Simulation summary

(012) Mn<sub>3</sub>CoB<sub>4</sub> surface [Pm] by PET-MAD -> ΔE<sub>ads</sub> of undissociated H<sub>2</sub>O (relaxed and computed with an ML potential) -1.09 eV